DFT results

Crystal, Space group, System, Method, Remark, Formation energy [eV]
trigonal C6Ge2Pb3Si, P31m, "neutral vacancy on the lead sublattice (VPb), 36-atom cell, from the pure elements", r2SCAN+rVV10, doubtful: it includes the strain energy of another functional's geometry, 4.2
TaMoS2Se2, P-6m2, "neutral Se-on-Ta antisite, 24-atom cell, from the pure elements", PET-OMAD-S (machine-learned potential), doubtful: it includes the strain energy of another functional's geometry, 4.9
tetragonal CsO6Os2, I41/amd, "neutral vacancy on the cesium sublattice (VCs), 36-atom cell, from the pure elements", SCAN, doubtful: it includes the strain energy of another functional's geometry, 4.3
monoclinic magnesium metatitanate, C2/m, "neutral vacancy on the oxygen sublattice (VO) (5-fold site), 30-atom cell, from the pure elements", BLYP, doubtful: it includes the strain energy of another functional's geometry, 6.2